Computed values

Formula, Space group, System, Theory, Theoretical VBM–CBM gap [eV]
CuSnBi, F-43m, at 1.5 GPa, DFT (r2SCAN), 0.00